{"formula": "Rh5ZnGa6", "sg": "Immm", "xc": "r2SCAN meta-GGA", "interband ε2 (3 eV)": 14, "interband ε2 (5 eV)": 9.3}